{"formula": "RbDyO2", "sg": "R-3m, #166", "xc": "SevenNet-0 (machine-learned potential)", "ΔEf [eV atom⁻¹]": -2.73}
{"formula": "Ca2HfTiO6", "sg": "I4/m, #87", "case": "+2.4% [100] uniaxial strain", "xc": "vdW-DF2", "volume per atom [A^3/atom]": 12.9}
{"formula": "NaCaCoH6", "sg": "F-43m", "xc": "TASK", "conduction-band effective mass [m₀]": 0.79}
{"formula": "ZnRhTe", "sg": "F-43m, #216", "case": "(110) biaxial strain, ε = -2.4%", "xc": "DFT-PBEsol", "electronic density of states near the Fermi level (within about 0.2 eV) [states/eV per atom]": 0.450, "mean Fermi velocity ⟨vF⟩ [10⁵ m/s]": 6.197, "E_strained − E_unstrained [meV per atom]": 9.364, "⟨σ∥⟩ (tension positive) [GPa]": -3.297}